Simulation summary

- gaseous AlMe2(hmds)⁺, doublet, cation of: (bis(trimethylsilyl)amido)dimethylaluminium: ωB97X-D3(BJ) Hirshfeld charge of the aluminum atom 0.58 e, charge per CH3 ligand (Hirshfeld) -0.11 e, Hirshfeld group charge of the hmds ligand 0.63 e, Hirshfeld ρs(Al) 0.03, Hirshfeld spin population on each methyl ligand 0.03, Hirshfeld spin population on the bis(trimethylsilyl)amido ligand 0.91